Calculated properties

Formula & Symmetry & Case & Method & Remark & Result \\
\hline
wurtzite GaN & P63mc & Sn on Ga's site next to interstitial F, charge +1, spin 1/2, about C1 symmetry, nucleus: Ga with 4 N at 1.92 to 1.97 Å, 1.94 Å from the atom with the most spin & PBEsol on HSE06 geometries & - & quadrupole coupling eQVzz/h of ⁶⁹Ga -15.3 MHz; net spin on the atom (in its Voronoi cell) -0.004 electrons \\
β-gallium sesquioxide & #12 & complex formed by a lithium-for-gallium substitution and a zirconium-for-gallium substitution, charge 0, spin 1/2, on the Ga site with 4 O at a mean 1.84 Å and the Ga site with 6 O at a mean 2.00 Å, about C1 symmetry, nucleus: Ga with 4 O at 1.83 to 1.86 Å, 3.28 Å from the atom with the most spin & DD-PBE0 on HSE06 geometries & the sign means little, as η is near 1 & quadrupole coupling eQVzz/h of ⁶⁹Ga 16.2 MHz \\